Computed values

Measurements on CdS (phase not stated) find a hole mass of 0.8 m_e (weighted average). With DFT-r2SCAN, we obtain for zinc-blende CdS in F-43m a hole conductivity effective mass (directional harmonic mean) of 0.351 m0.

With DFT (LDA), we obtain for Cl in Cmce (+1.5% uniaxial deformation along [100]) (remark: doubtful: the cell may not be fully relaxed) a hole conductivity effective mass (directional harmonic mean) of 7.266 m0.

Calculations on LiSb₃O₄Cl₂ in Amm2 with DFT-PBEsol yield a hole conductivity effective mass (directional harmonic mean) of 0.834 m0, a Voigt–Reuss–Hill shear modulus of 27.06 GPa, a Young's modulus (Voigt–Reuss–Hill average) of 69.85 GPa, a Hill-averaged Poisson ratio of 0.291 and an isotropic aggregate VP of 4.194 km/s.

Calculations on B5AlN4As2 in R3 with DFT-r2SCAN yield a hole conductivity effective mass (directional harmonic mean) of 0.449 m0 and a median ħω of optical transitions of 7.158 eV.

Calculations on pyrochlore-type In₂Si₂O₇ (+2% (001) biaxial strain) with DFT-r2SCAN yield a hole conductivity effective mass (directional harmonic mean) of 1.599 m0, a strain energy of 11.30 meV/atom and a mean biaxial stress (tension positive) of 9.636 GPa.

Calculations on AuLiRb₂H₆ in I4/mmm (-1% uniaxial deformation along [100]) with TASK (remark: doubtful) yield a hole conductivity effective mass (directional harmonic mean) of 1.090 m0.

Calculations on ZrAuPO₅ in C2/c with DFT-PBEsol (remark: doubtful) yield a hole conductivity effective mass (directional harmonic mean) of 3.363 m0.

Calculations on CF₄ phase II with HSE06+D3 (remark: doubtful) yield a hole conductivity effective mass (directional harmonic mean) of 9.056 m0.

Calculations on Ca6W2N6O in R-3 (at 9 GPa) with r2SCAN+rVV10 yield a hole conductivity effective mass (directional harmonic mean) of 0.869 m0 and a median ħω of optical transitions of 5.475 eV.

With r2SCAN+D3(BJ), we obtain for CFN in Pmmn (1.5 GPa) a hole conductivity effective mass (directional harmonic mean) of 1.742 m0.

With DFT-r2SCAN, we obtain for NaHg2GaS4 in Ama2 (remark: doubtful) a hole conductivity effective mass (directional harmonic mean) of 0.620 m0.

With r2SCAN+rVV10+SOC, we obtain for InScS₂ in P6₃/mmc a hole conductivity effective mass (directional harmonic mean) of 0.286 m0.

Calculations on CdPb₅SeTe₅ in P3m1 (-0.8% (0001) biaxial strain) with SCAN+rVV10 yield a hole conductivity effective mass (directional harmonic mean) of 0.216 m0.

Calculations on Cu₂NaKRb₂As₂ in Pm with DFT-r2SCAN yield a hole conductivity effective mass (directional harmonic mean) of 1.727 m0.

Calculations on Pb₂Mg₂P₃As in C2 with PBEsol+D3 (remark: doubtful: the gap is so narrow that the bands may be inverted) yield a hole conductivity effective mass (directional harmonic mean) of 0.096 m0.

With DFT-r2SCAN, we obtain for Hf₂CN₄ in P3̄m1 (under biaxial strain of +3% in the (0001) plane, other dimensions fixed) a hole conductivity effective mass (directional harmonic mean) of 1.065 m0, a strain energy of 25.57 meV/atom and a mean biaxial stress (tension positive) of 10.34 GPa.

Calculations on LuSeO₃F in P1̄ (-1.5% (001) biaxial strain) with DFT-r2SCAN yield a hole conductivity effective mass (directional harmonic mean) of 2.008 m0, a strain energy of 4.035 meV/atom and a mean biaxial stress (tension positive) of -2.119 GPa.

With TASK, we obtain for AlNaSSe in R3m (remark: doubtful) a hole conductivity effective mass (directional harmonic mean) of 0.559 m0.

Calculations on HgPb4SSe4 in R3m with DFT-PBEsol yield a hole conductivity effective mass (directional harmonic mean) of 0.542 m0.

Calculations on AgKRbP in P2₁/m with MVS (remark: doubtful) yield a hole conductivity effective mass (directional harmonic mean) of 2.569 m0.

Calculations on HfAlScMgO₆ in R3 (keeping the MgAlGaHfO₆ lattice) with EV93 (remark: doubtful) yield a hole conductivity effective mass (directional harmonic mean) of 1.304 m0.

Calculations on C16H6F4N2O2 in P21/c (at 6 GPa) with optPBE-vdW (remark: doubtful) yield a hole conductivity effective mass (directional harmonic mean) of 2.621 m0.

With DFT (LDA), we obtain for C₅₂H₄₆O₄ in P1̄ a hole conductivity effective mass (directional harmonic mean) of 2.554 m0.

Calculations on Al5PAs3Sb in C222 (C2 order with 40% unlike pairs) with mBJ yield a hole conductivity effective mass (directional harmonic mean) of 0.322 m0.

Calculations on C₂H₃N in P2₁/c with rVV10 (remark: doubtful) yield a hole conductivity effective mass (directional harmonic mean) of 5.164 m0.

With DFT-r2SCAN, we obtain for Al4PAsSb2 in Cm (+3% uniaxial strain along [001], other dimensions held) (remark: doubtful) a hole conductivity effective mass (directional harmonic mean) of 0.241 m0.

With DFT-PBEsol, we obtain for TiAgCu₃Te₄ in I222 (under biaxial strain of -2.4% in the (001) plane, other dimensions fixed) (remark: doubtful) a hole conductivity effective mass (directional harmonic mean) of 0.786 m0.

With r2SCAN+rVV10, we obtain for WOBr₂I₂ in P1 (remark: doubtful) a hole conductivity effective mass (directional harmonic mean) of 1.254 m0.

With DFT-HSE06, we obtain for Li6UO6 in R-3m (+2% biaxial strain in the (0001) plane) (remark: doubtful) a hole conductivity effective mass (directional harmonic mean) of 2.546 m0.

Calculations on HfPoSe₄ in P2/m with TASK yield a hole conductivity effective mass (directional harmonic mean) of 0.453 m0.

Experiment gives CdSe (P63mc) a hole mass of 0.6 m_e. With GLLB-SC, we obtain for sphalerite-type CdSe a hole conductivity effective mass (directional harmonic mean) of 0.236 m0.

Calculations on Ga₂In₄Se₅S in P3m1 (8 GPa) with DFT (LDA) yield a hole conductivity effective mass (directional harmonic mean) of 0.251 m0.